First-principles data

delta-Ni2Al3 (space group P-3m1) | PBEsol+SOC | calculated energy gap: 0.00 eV